DFT results

HfV₃ (P4/nmm) by HISS+SOC (remark: doubtful: it relaxed to a cell whose proportions differ from the given one's by over 8%) → average volume per atom 15 Å3/atom
Zr4Pt2NiPd (P1), P1 order with 56% unlike pairs by hybrid DFT (HSE06) (remark: doubtful: it includes the strain energy of another functional's geometry) → ΔH_f -0.9 eV atom⁻¹
Ca₃N₂ (tricalcium dinitride) (C2/m) by DFT-PBEsol → calculated E_g 1.5 eV; vs measured: Ca3N2 (α, anti-bixbyite, Ia-3): band gap = 1.55 eV
GeH₄ (monogermane) (I4̄3m), at 1 GPa by DFT (LDA) → electron band mass 0.69 mₑ